Simulation summary

compound  case  method  remark  energy relative to the bulk rutile (P42/mnm) phase [meV per cation]  energy of the crystal that it was cut from relative to the bulk rutile (P42/mnm) phase [meV per cation]
a free-standing (111) film of 4 cation layers cut from brookite (Pbca) TiO2  indexed on a 9.2 × 5.4 × 5.1 Å cell, bare  LDA on r2SCAN+rVV10 geometries  not checked against measurements; these methods wrongly put other TiO2 phases below rutile  290.7  -31.7